Calculated properties

formula  symmetry  case  method  remark  formation energy relative to that of interstitial C next to a vacancy of Al, vacancy on the 2e Al site whose nearest neighbor is Au at 2.59 Å [eV]
intermetallic AuAl  P21/m, no. 11  C at a vacancy of Au near Au on Al's site, replacing one 2e Al atom whose nearest neighbor is Au at 2.59 Å, cell with β = 92°  RPBE  not checked against measurements; may depend on the cell's size  -0.72